tungsten titanium molybdenum telluride (W2TiMoTe8) [P-6m2, hexagonal], neutral vacancy on the tellurium sublattice (site 4 of 4), 36-atom cell, from the pure elements by r2SCAN-L (remark: doubtful: it includes the strain energy of another functional's geometry) -> formation energy 0.28 eV
calcium iron germanide (CaFe6Ge6) [P6/mmm, hexagonal], substitutional platinum impurity at the iron site, 1 in 18 by PBEsol (remark: doubtful) -> substitution energy E_sub -0.10 eV